O1 Sm1 (F-43m), pressurized to 12 GPa | DFT-r2SCAN (remark: doubtful: it includes the strain energy of another functional's geometry) | enthalpy difference with respect to the B1 phase 442.4 meV per atom